According to RPBE, paired Os and Al vacancies in Os2Al3 in I4/mmm (remark: the same calculation in r2SCAN missed its lab check on diffusion in compounds; a lower path may exist; uses lower magnetic states in which it wasn't relaxed) has an activation energy for migration within the ab plane of 1.43 eV, a basal-plane diffusion activation energy Q, E_f + Em, stoichiometric composition at 300 °C of 4.44 eV, an Em along c of 3.55 eV and an Ea of diffusion along [001], formation energy included, stoichiometric material at 300 °C of 6.56 eV.

At the RPBE level, a Si_i center in VSi2 in P6222 (remark: the same calculation in r2SCAN missed its lab check on diffusion in compounds) shows an activation energy for migration within the ab plane of 0.74 eV, a basal-plane diffusion activation energy Q, E_f + Em, stoichiometric composition at 300 °C of 5.08 eV, an Em along c of 0.74 eV and an Ea of diffusion along [001], formation energy included, stoichiometric material at 300 °C of 5.08 eV.